| Crystal | Space group | Case | Method | Result |
|---|---|---|---|---|
| HfSe2 | P63/mmc | sheet, 3 layers | PBE+D3(BJ) | mean distance to the nearest neighbour 2.691 Å; height between the outermost atoms 16.22 Å; mean spacing of the layers 6.428 Å |
| MgAgN | #62 | (010) slab, 7.1 Å film | DFT-PBEsol | mean distance to the nearest neighbour 2.174 Å; distance between the film's outermost nuclei 5.431 Å; shortest distance between two atoms 2.120 Å |